Simulation summary

[r2SCAN+rVV10] B1 thulium antimonide: states at the Fermi level per eV per atom of its element (Tm 5d) = 0.13, states at the Fermi level per eV per atom of its element (Sb 5s) = 0.00, states at the Fermi level per eV per atom of its element (Sb 5p) = 0.086
[r2SCAN] Hf2NbRh (P4/mmm): states at the Fermi level per eV per atom of its element (Hf 5d) = 0.76, states at the Fermi level per eV per atom of its element (Nb 4d) = 1.02, states at the Fermi level per eV per atom of its element (Rh 4d) = 0.46
[r2SCAN] Zn2PbAs2 (P-3m1, no. 164): states at the Fermi level per eV per atom of its element (Zn 3d) = 0.002, states at the Fermi level per eV per atom of its element (Pb 6s) = 0.013, states at the Fermi level per eV per atom of its element (Pb 6p) = 0.10, states at the Fermi level per eV per atom of its element (As 4s) = 0.004, states at the Fermi level per eV per atom of its element (As 4p) = 0.033
[r2SCAN] Ca2Mg2Zn (Cmc21): states at the Fermi level per eV per atom of its element (Ca 3d) = 0.67, states at the Fermi level per eV per atom of its element (Zn 3d) = 0.005
[r2SCAN] V2Ni9Ag (P4/mmm, no. 123): states at the Fermi level per eV per atom of its element (V 3d) = 0.30, states at the Fermi level per eV per atom of its element (Ni 3d) = 0.35, states at the Fermi level per eV per atom of its element (Ag 4d) = 0.14
[r2SCAN] TlPdPuS3 (Cmcm, no. 63): states at the Fermi level per eV per atom of its element (Tl 6s) = 0.047, states at the Fermi level per eV per atom of its element (Tl 6p) = 0.074, states at the Fermi level per eV per atom of its element (Pd 4d) = 0.34, states at the Fermi level per eV per atom of its element (Pu 6d) = 0.039, states at the Fermi level per eV per atom of its element (Pu 5f) = 0.30, states at the Fermi level per eV per atom of its element (S 3p) = 0.14
[r2SCAN] CaRu2B2 (I4/mmm): states at the Fermi level per eV per atom of its element (Ca 3d) = 0.18, states at the Fermi level per eV per atom of its element (Ru 4d) = 0.62, states at the Fermi level per eV per atom of its element (B 2p) = 0.098
[r2SCAN] Ca2ZnIn (Fm-3m, no. 225): states at the Fermi level per eV per atom of its element (Ca 3d) = 0.39, states at the Fermi level per eV per atom of its element (Zn 3d) = 0.007, states at the Fermi level per eV per atom of its element (In 5s) = 0.018, states at the Fermi level per eV per atom of its element (In 5p) = 0.82
[r2SCAN] CePd2Ga3 (P6/mmm, no. 191): states at the Fermi level per eV per atom of its element (Ce 5d) = 0.55, states at the Fermi level per eV per atom of its element (Ce 4f) = 1.15, states at the Fermi level per eV per atom of its element (Pd 4d) = 0.19, states at the Fermi level per eV per atom of its element (Ga 4s) = 0.023, states at the Fermi level per eV per atom of its element (Ga 4p) = 0.30
[r2SCAN] Sr2Mn12P7 (P-6, no. 174): states at the Fermi level per eV per atom of its element (Sr 4d) = 0.39, states at the Fermi level per eV per atom of its element (Mn 3d) = 0.66, states at the Fermi level per eV per atom of its element (P 3p) = 0.085
[r2SCAN] Hf5Sb3 (Pnma, no. 62): states at the Fermi level per eV per atom of its element (Hf 5d) = 0.84, states at the Fermi level per eV per atom of its element (Sb 5s) = 0.012, states at the Fermi level per eV per atom of its element (Sb 5p) = 0.13
[r2SCAN] Y6Mg3Zn (P2_1/m, no. 11): states at the Fermi level per eV per atom of its element (Y 4d) = 1.29, states at the Fermi level per eV per atom of its element (Zn 3d) = 0.021
[r2SCAN] CaLaAg4 (Imm2, no. 44): states at the Fermi level per eV per atom of its element (Ca 3d) = 0.44, states at the Fermi level per eV per atom of its element (La 5d) = 1.37, states at the Fermi level per eV per atom of its element (La 4f) = 0.14, states at the Fermi level per eV per atom of its element (Ag 4d) = 0.033
[r2SCAN] VMn3Ni12 (P4/mmm, no. 123): states at the Fermi level per eV per atom of its element (V 3d) = 0.95, states at the Fermi level per eV per atom of its element (Mn 3d) = 0.21, states at the Fermi level per eV per atom of its element (Ni 3d) = 0.50
[r2SCAN] Fe2P3Se (Pm): states at the Fermi level per eV per atom of its element (Fe 3d) = 0.29, states at the Fermi level per eV per atom of its element (P 3p) = 0.075, states at the Fermi level per eV per atom of its element (Se 4p) = 0.12
[r2SCAN+rVV10] Cs2Ag2VTe4 (C222, no. 21): states at the Fermi level per eV per atom of its element (Ag 4d) = 0.041, states at the Fermi level per eV per atom of its element (V 3d) = 1.23, states at the Fermi level per eV per atom of its element (Te 5s) = 0.002, states at the Fermi level per eV per atom of its element (Te 5p) = 0.17